Calculated properties

According to VASP (mBJ), a layer of sphalerite-structure BP 20 micrometres thick containing 2 × 10¹⁵ dopants per cubic centimetre has a reverse bias at breakdown of 861 V, a critical electric field of 0.815 MV/cm, an electric field F at αe = 10⁴ cm⁻¹ of 1.00 MV/cm and an electron drift velocity at breakdown of 1.27 10⁷ cm/s.
At the VASP (PBE) level, 30 µm of 4H-GaN, doped to 2e15 cm⁻³ shows a reverse bias at breakdown of 3860 V, a common logarithm of the tunnelling current at the onset of breakdown of -1.03 A/cm², an electric field F at αe = 10⁴ cm⁻¹ of 2.71 MV/cm and a hole-initiated impact ionisation threshold (Eth,h) of 2.98 eV.
According to VASP (PBE), Al2Ga2As3P with a thickness of 1.4 µm and a doping concentration of 1 × 10¹⁵ cm⁻³ has a reverse bias at breakdown of 52.3 V, a common logarithm of the tunnelling current at the onset of breakdown of -16 A/cm² and an impact-ionization threshold energy of electrons Eth,e of 2.55 eV.
According to VASP (mBJ), Al2Ga2As3Sb with a thickness of 0.65 µm and a doping concentration of 1 × 10¹⁵ cm⁻³ has a reverse bias at breakdown of 25.6 V, a common logarithm of the tunnelling current at the onset of breakdown of -18.4 A/cm², an impact-ionization threshold energy of electrons Eth,e of 2.75 eV and an electron drift velocity at breakdown of 0.476 10⁷ cm/s.